1. tetragonal CsPbI3: TPSS calculated band gap Eg 1.7 eV
2. VRuCoNiSi8 (space group Cm): MACE-MPA-0 (machine-learned potential) cell volume per atom 14 Å^3/atom
3. In4Ga2As5P (space group Cm): GGA-PBEsol (remark: doubtful: it relaxed to a cell whose proportions differ from the given one's by over 8%) formation energy per atom -0.2 eV/atom
4. TiNbRu4Al2 (space group R-3m), (11-20) surface, 10.7 Å film: GGA-PBE (remark: doubtful: it includes the strain energy of another functional's geometry) E_surf 2.4 J/m^2
5. Ga2AlP2As (space group P3m1), point defect Si_{As}, 1 in every 4 substituted: r²SCAN cell length a 3.892 Å, cell length c 9.660 Å, average nearest-neighbor distance at the 4-coordinate dopant site 2.405 Å, relative change in volume per atom -0.148 %
6. HgMgSeTe (11-20) surface (space group R3m), 11.2 Å thick layer: GGA-PBE calculated band gap Eg 1.1 eV
7. Hf4CN3 (space group Cmmm), point defect Zr_{Hf} (next to 2 C and 4 N), 25% Zr doping: r²SCAN (remark: doubtful) relative change in volume per atom 1.295 %
8. Cd3Hg3Be2Zn4S12 (space group Cm): r²SCAN formation energy per atom -0.7 eV/atom